First-principles data

Sc4Pt2In5 (P2/m) was studied in r²SCAN, with independent particles, where its film's extinction coefficient k at 365 nm equals 2.63 and its film's refractive index n at 365 nm equals 2.52.
Within r²SCAN, with independent particles, rhombohedral CrP2Se6 (R3) is found to have a film's extinction coefficient k at 365 nm of 1.26 and a film's refractive index n at 365 nm of 3.10.
Within r²SCAN, with independent particles, tetragonal Au6GaLi2 (P42/mnm) is found to have a film's extinction coefficient k at 365 nm of 2.21 and a film's refractive index n at 365 nm of 1.53.
K2HgSnTe4 (I-42m) was studied in r²SCAN+rVV10 with the gap of HSE06, with independent particles, where its film's extinction coefficient k at 365 nm equals 1.39 and its film's refractive index n at 365 nm equals 2.74.
Within r²SCAN, with independent particles, Sc2HfN3 (P-3m1) is found to have a film's extinction coefficient k at 365 nm of 0.65 and a film's refractive index n at 365 nm of 2.62.
Within r²SCAN+U with the gap of HSE06, with independent particles, spinel MnO4Rh2 is found to have a film's extinction coefficient k at 365 nm of 0.37 and a film's refractive index n at 365 nm of 3.01.
La3ZnO (Imma) was studied in r²SCAN, with independent particles, where its film's extinction coefficient k at 365 nm equals 2.04 and its film's refractive index n at 365 nm equals 1.44.
Within r²SCAN, with independent particles, SrSb3 (C2/m) is found to have a film's extinction coefficient k at 365 nm of 2.84 and a film's refractive index n at 365 nm of 2.51.
1T-Te2Ti was studied in r²SCAN+rVV10, with independent particles, where its film's extinction coefficient k at 365 nm equals 2.20 and its film's refractive index n at 365 nm equals 2.73.
orthorhombic Ag2In5Na (Immm) was studied in r²SCAN, with independent particles, where its film's extinction coefficient k at 365 nm equals 3.16 and its film's refractive index n at 365 nm equals 1.07.
hexagonal N2Ti3Zn (P63/mmc) was studied in r²SCAN, with independent particles, where its film's extinction coefficient k at 365 nm equals 2.40 and its film's refractive index n at 365 nm equals 1.60.
trigonal Hf3N4Y2 (P-3m1) was studied in r²SCAN, with independent particles, where its film's extinction coefficient k at 365 nm equals 0.99 and its film's refractive index n at 365 nm equals 2.16.